Calculated properties

formula	space group	system	functional	DOS within ~0.2 eV of EF [states/eV per atom]
TiIrAl2	I-4m2, tetragonal	(100) surface plane, thickness t = 7.8 Å	MS-B86bl	0.487